| formula | case | method | remark | C 1s XPS binding energy referred to the vacuum level of the surface before adsorption and calibrated to a single measured peak [eV] |
|---|---|---|---|---|
| α-cristobalite SiO2(101) with 4.9 single silanols per nm² | C atom (in a molecule with no bond to the surface; bonded to 4 C; one of 2 alike) of intact adsorbed 2,2,6,6-tetramethyl-3,5-heptanedione (enol), coverage 0.61 per nm² | r2SCAN ΔSCF on r2SCAN+rVV10 geometries | its lab check passed, but had no case like this | 291.05 |